Computed values

r²SCAN+rVV10 gives Si dangling bond back-bonded to two Si and one O near the interface of the HfO2/SiO2/Si(001) stack (0.6 Å into the Si from interface 1, the upper (001) face of Si against SiO2, total charge 0, reaction: Si-H + HCl → Si-Cl + H2) (remark: one path at one site in one model; not checked against measurements) an energy of the initial state with respect to a lone neutral passivated site and a free HCl molecule of -1.00 eV, a relative energy of the transition structure (zero: neutral passivated defect alone + gaseous HCl) of 1.60 eV and a reaction energy for infinitely separated reactants and products of -0.71 eV.